DFT (PBEsol) run on Ti2Ag (I4/mmm, #139) finished: min. optical phonon freq. at Γ (imag. as negative) = 131.6 1/cm
MACE-MPA-0 (machine-learned potential) run on KNaCdO2 (C2/m, #12), with the lattice vectors of RbNaCdO2 finished: min. optical phonon freq. at Γ (imag. as negative) = 41.95 1/cm
r2SCAN meta-GGA run on WAu (Cmme) finished: min. optical phonon freq. at Γ (imag. as negative) = -38.21 1/cm
r2SCAN meta-GGA run on La5Ag (P4/mmm), +1% biaxial strain in the (110) plane finished: min. optical phonon freq. at Γ (imag. as negative) = 36.92 1/cm
r2SCAN meta-GGA run on AgSr2Br5 (C2/c) finished: min. optical phonon freq. at Γ (imag. as negative) = 31.11 1/cm, orientationally averaged electronic relative permittivity ε_r,∞ = 3.608, mean long-wavelength refractive index = 1.899
r2SCAN meta-GGA run on NaMnCl3 (R-3), +3% biaxial strain in the (11-20) plane finished: min. optical phonon freq. at Γ (imag. as negative) = 84.96 1/cm
PET-OMat-S (machine-learned potential) run on AgSbSn (Amm2, #38) (remark: doubtful: it relaxed to a cell whose proportions differ from the given one's by over 8%) finished: min. optical phonon freq. at Γ (imag. as negative) = 15.74 1/cm
r2SCAN meta-GGA run on ordered LaAl0.75Ga0.25O3 (P-1, #2) finished: min. optical phonon freq. at Γ (imag. as negative) = 32.98 1/cm
r2SCAN+rVV10 run on stannic selenide (R-3m, #166), at 6 gigapascals finished: min. optical phonon freq. at Γ (imag. as negative) = 117.0 1/cm
HISS run on SrPtBi2 (Cmmm, #65) finished: min. optical phonon freq. at Γ (imag. as negative) = 64.14 1/cm
PET-OMat-S (machine-learned potential) run on HfSe (P-6m2, #187) finished: min. optical phonon freq. at Γ (imag. as negative) = 209.0 1/cm
bond-order (force field) run on Cd6Te5Se (Cm, #8), +0.75% (010) biaxial strain finished: min. optical phonon freq. at Γ (imag. as negative) = 40.28 1/cm
r2SCAN meta-GGA run on CuAsS (P-3m1, #164), -1.6% (10-10) biaxial strain finished: min. optical phonon freq. at Γ (imag. as negative) = 54.39 1/cm
r2SCAN meta-GGA run on Ba2BeN2 (I4/mmm), +1.5% uniaxial strain along [100] finished: min. optical phonon freq. at Γ (imag. as negative) = 71.85 1/cm
r2SCAN meta-GGA run on 2H-carborundum (P6_3mc, #186), +3% [1-100]/[0001] shear strain finished: min. optical phonon freq. at Γ (imag. as negative) = 271.2 1/cm, orientation-averaged phonon thermal conductivity at 300 K = 466.0 W m-1 K-1, phonon thermal conductivity perpendicular to the c-axis at 300 K = 489.4 W m-1 K-1, c-axis κ_lat at 300 K = 419.2 W m-1 K-1, isotropic average of the lattice thermal conductivity tensor at 300 K in the absence of isotopic disorder = 525.7 W m-1 K-1 [lab value: SiC (6H, P63mc): thermal conductivity = 4.9 W/(cm K) (293 K, doping 1e17 cm-3); unstrained SiC (4H, P63mc): thermal conductivity = 345 W/(m K) (single crystal, along c, 300 K, semi-insulating); unstrained SiC (6H, P63mc): thermal conductivity = 490 W/(m K) (single crystal, in the basal plane, 300 K, high purity)]
r2SCAN meta-GGA run on Nb2GaC MAX phase (P63/mmc), +0.75% biaxial strain in the (0001) plane finished: min. optical phonon freq. at Γ (imag. as negative) = 83.32 1/cm